optB88-vdW run on Cd3Sc(0001) surface (space group P6_3/mmc, #194), 9.8 Å film finished: work function Φ = 3.59 eV